As₂S₃O₁₂ (space group P2₁/c) / r2SCAN+rVV10 / mean Bader charge (As): 1.94 e / mean Bader charge (S): 4.00 e / mean Bader charge (O): -1.32 e
Li₂CaGeO₄ (lithium calcium germanate) (space group I-42m) / r2SCAN / mean Bader charge (Li): 0.89 e / mean Bader charge (Ca): 1.60 e / mean Bader charge (Ge): 2.40 e / mean Bader charge (O): -1.45 e